amorphous-phase Pd80Si20, without spin, neighbours within 0.45 Å of the summed covalent radii / r2SCAN (remark: a learned potential made the glass) / mean number of Pd neighbours of Pd: 9.67 / mean number of Si neighbours of Pd: 2.11 / mean number of Pd neighbours of Si: 8.45